* cubic BaPtAs(001) slab (No. 198), 6.7-Å-thick slab: BLYP density of states N(E) averaged over approximately EF ± 0.2 eV 0.328 states/eV per atom
* TiW2 (P-3m1), (11-20) surface, 4.4 Å film: PBE density of states N(E) averaged over approximately EF ± 0.2 eV 1.395 states/eV per atom
* rhombohedral GeIn2Te4 (No. 160), 2D slab, 2-layer-thick film: LDA density of states N(E) averaged over approximately EF ± 0.2 eV 0.254 states/eV per atom
* trigonal TaNbC(11-20) slab (No. 156), 7.8-Å-thick slab: optB88-vdW density of states N(E) averaged over approximately EF ± 0.2 eV 0.650 states/eV per atom